Calculated properties

Formula	Theory	Minimum Cu-Cu bond length between adsorbate and surface [Å]	Minimum adsorbate–surface Cu–Al distance [Å]	Minimum adsorbate–surface Cl–Al distance [Å]	d(Cu–Cl) in the adsorbate [Å]
CuCl adsorbed on the Al/Cu-terminated (001) surface of η2-CuAl, indexed with b < c < a	rev-vdW-DF2	2.43	2.48	2.33	2.25